According to HSE06 hybrid DFT, As substituting for Se (As_Se) in Zn4S3Se [P6_3mc] (site fraction 1/6) (remark: doubtful: it includes the strain energy of another functional's geometry) has a substitution energy of 2.4 eV.